crystal; system; theory; ΔE_mix vs. isostructural 2D Sn3Se4S2 and 2D Sn3S2O4 [meV atom⁻¹]
Sn3Se3S2O; sheet; GGA-PBE; 40.87